Computed values

formula, symmetry, functional, remark, result, lab value
CaF2-type PtGa2, -, r²SCAN, -, dimensionless electron–phonon coupling (EPC) strength λ 0.69; relative contribution of the three lowest phonon branches to λ 67 %; superconducting transition temperature 2.2 K; Tc (anisotropic) 2.3 K; McMillan Tc 2.6 K; Tc^AD 2.7 K, superconducting temperature 1.8 K (CaF2 type)
Gd3WO6(BO3), P6_3, r2SCAN and HSE06, signs depend on the cell's orientation, piezo coefficient d14 -4.4 pC/N; piezo coefficient d15 10.1 pC/N; piezo coefficient d31 0.5 pC/N; piezo coefficient d33 1.7 pC/N, -
MgHgSn2As4, I-4, r2SCAN+rVV10, -, average on-site harmonic force constant for magnesium 95 N/m; average on-site harmonic force constant for mercury 72 N/m; average on-site harmonic force constant for tin 163 N/m; average on-site harmonic force constant for arsenic 141 N/m, -
ordered Hf0.5Zr0.5O2, P-4m2, r²SCAN, -, Kurtz–Perry effective second-harmonic generation coefficient dKP 0.86 pm/V; d_max for E(2ω) ∥ E(ω) 1.17 pm/V; Miller δ 0.014 pm/V, -